PBE run on InGa2Al3N6 [P3m1] finished: unit-cell edge length a = 3.223 Å, cell length c = 15.81 Å
LDA run on Ti, (10-10) film, thickness of about 13 Å, with substitution of the outermost Ti by Al finished: WF = 4.75 eV
PBEsol run on Tl₂NiSnTe₄ [I4̄2m, #121], (100) facet, film thickness 12.5 Å finished: surface formation energy = 0.25 J/m²
PBE+D3(BJ) run on HfSTe [P3m1, #156] finished: near-Fermi-level density of states (DOS, window half-width ≈ 0.2 eV) = 0.222 states/eV per atom, average Fermi velocity = 3.881 10⁵ m/s
PBEsol run on orthorhombic CsPbBr₃ [Pnma, #62] finished: ΔE_f = -1.44 eV atom⁻¹
rev-vdW-DF2 run on wurtzite InN [P6₃mc, #186] finished: calculated energy gap = 0.00 eV; vs experiment: band gap 0.7 eV (wurtzite, 298 K, approximate)
r2SCAN run on EuO, (110) film, about 9 Å thick finished: net spin moment = 3.50 Bohr magnetons per atom
WC run on CsAlO₂ [Fd3̄m, #227], Al-site Sn (Sn(Al)), 1 of 8 replaced finished: net spin magnetisation per cell = 0.928 Bohr magnetons, highest spin magnetic moment among all atomic sites = 0.161 Bohr magnetons
PBE0 run on ordered YSc₀.₅Al₀.₅N₂ [R3m, #160] finished: calculated largest gap near E_F = 1.597 eV, calculated gap between the highest occupied and lowest unoccupied levels = 1.597 eV
PBE+D3(BJ) run on CoSe [P4/nmm, #129], sheet, 1-layer (remark: doubtful: the average over energy may be far from the value at the Fermi level itself, and can even change the other way) finished: near-Fermi-level density of states (DOS, window half-width ≈ 0.2 eV) = 1.178 states/eV per atom
r2SCAN run on ilmenite-type MnSnO₃, neutral Mn self-interstitial (Mnᵢ), periodic cell with 40 atoms finished: net spin magnetisation per cell = 4.926 Bohr magnetons, highest spin magnetic moment among all atomic sites = 4.505 Bohr magnetons
PBEsol run on ordered Sn₀.₅Ge₀.₅STe₀.₂₅Se₀.₇₅, sheet finished: ΔE_f = -0.21 eV atom⁻¹
PET-OMat-S (machine-learned potential) run on TiWCP [R3m, #160], (112̄0) facet, film thickness 6.3 Å finished: surface formation energy = 1.90 J/m²
r2SCAN run on MgSiO₃ [R3c, #161], (112̄0) facet, film thickness 9.7 Å finished: calculated energy gap = 4.35 eV; vs experiment: bulk MgSiO3 (enstatite, Pbca): band gap 8.8 eV (300 K, normal-incidence specular reflectance)
PBE run on MgCu₂O₃ [Pmmn, #59], (100) facet, film thickness 8.1 Å finished: net spin moment = 0.00 Bohr magnetons per atom
HSE06@PBE run on quartz (SiO₂) [P3₂21, #154], (0001) facet, film thickness 10.9 Å finished: E_vac − E_CBM = 3.96 eV; vs experiment: SiO2 (amorphous): electron affinity 0.9 eV (300 K, approximate)
HSE06 run on 1T-HfS₂, sheet, 2 monolayers finished: VBM depth below vacuum = 6.97 eV
PET-OMAD-S (machine-learned potential) run on HfMoZrTi₂N₅ [Cm, #8] finished: atomic volume = 10.4 Å3/atom
PBEsol run on PtSeTe [P3m1, #156], neutral Pt monovacancy (V(Pt)), 27-atom supercell, referenced to the pure elements finished: defect formation energy = 2.03 eV
PBE run on ordered Sn₀.₅Ge₀.₂₅Si₀.₂₅ [R3m, #160] finished: near-Fermi-level density of states (DOS, window half-width ≈ 0.4 eV) = 0.213 states/eV per atom
PBEsol run on Si₂CGe [Pm, #6], neutral C monovacancy (V(C)) (site 2 of 3), 24-atom supercell, referenced to the pure elements finished: defect formation energy = 0.01 eV
r2SCAN run on GeSiN₂O [Cm, #8], neutral Cu at an interstitial site (Cuᵢ), periodic cell with 30 atoms finished: calculated largest gap near E_F = 1.730 eV, calculated gap between the highest occupied and lowest unoccupied levels = 0.000 eV
PBE run on MnP-type PdGe [Pnma], (001) surface, 12.7 Å film finished: calculated energy gap = 0.00 eV
PBE run on Hf2S [Cmcm], under -0.75% of biaxial strain in the (11-20) plane finished: near-Fermi-level density of states (DOS, window half-width ≈ 0.4 eV) = 0.416 states/eV per atom
PBE run on SnGe₂SeTe₂ [P3m1, #156] (remark: doubtful) finished: m_h* (harmonic average over directions) = 0.196 m₀
r2SCAN run on GeAsSe [Pnna], sheet, 1 layer finished: E_vac − E_CBM = 3.67 eV
LAK run on IrNiAs [P4/nmm, #129], Ni-site Cu (Cu(Ni)), 25% Cu doping (remark: doubtful: the average over energy may be far from the value at the Fermi level itself, and can even change the other way) finished: near-Fermi-level density of states (DOS, window half-width ≈ 0.4 eV) = 0.339 states/eV per atom
MACE-MPA-0 (machine-learned potential) run on Sn2GeSiO8 [Cmm2], neutral O vacancy (site 2 of 4), 24-atom cell, from the pure elements finished: defect formation energy = 4.16 eV
PBE run on bcc V, (110) facet, film thickness 10.6 Å finished: surface formation energy = 2.37 J/m²; vs experiment: V (bcc, Im-3m): mean surface energy 2.5 J/m²
PBEsol run on ordered Ba₀.₅Sr₀.₅O₂ [Pmn2₁, #31], (100) facet, film thickness 10.1 Å finished: surface formation energy = 0.45 J/m²
PBE run on ordered In₀.₂Al₀.₈P₀.₆As₀.₄ [Cm, #8], (010) facet, film thickness 4.0 Å finished: E_vac − E_CBM = 3.69 eV
WC run on PdAl, (001) film, film thickness ~7 Å finished: calculated energy gap = 0.00 eV